First-principles data

With r2SCAN+D3(BJ)+SOC, we obtain for Ba3SrNb2O9 (P-3m1) (-1.5% equibiaxial strain in (10-10)) a strain-induced change in total energy of 4.071 meV atom⁻¹ and a half-trace of the in-plane stress tensor (compression negative) of -2.853 GPa.
Calculations on NiCr (Pmma) with r²SCAN yield a density of states within about 0.2 eV of the Fermi energy of 0.950 states/eV per atom and an avg. Fermi velocity vF of 2.399 10⁵ m/s.
Calculations on Ti6Nb2VZn3 (Cmmm) (-2.4% equibiaxial strain in (001)) with HISS yield a calculated band gap of 0.0 eV.
Calculations on sodium triniobate (C2/c) with MACE-MPA-0 (machine-learned potential) yield a bulk elastic modulus of 90 GPa.
With MS-B86bl, we obtain for MnNiIrSn (Pmmm) a density of states within about 0.2 eV of the Fermi energy of 0.394 states/eV per atom, an avg. Fermi velocity vF of 4.952 10⁵ m/s, a spin polarization near EF of -13.73 % and a maximum local spin moment of 3.746 Bohr magnetons.
Calculations on La3Cd2 (I4/mmm) with r2SCAN+SOC yield a density of states within about 0.2 eV of the Fermi energy of 1.267 states/eV per atom.
Calculations on zincblende indium mononitride (uniaxial ε_[110] = +2%, ε⊥ = 0) with HSE06 yield a calculated band gap of 0.4 eV. When unstrained InN (zincblende, F-43m) is measured, the band gap is 0.61 eV (direct).
Calculations on Na5LiO6 (R32) with AM05 (remark: doubtful: it includes the strain energy of another functional's geometry) yield an enthalpy of mixing ΔH_mix from the P-6m2 end members LiO and NaO of 64.78 meV atom⁻¹.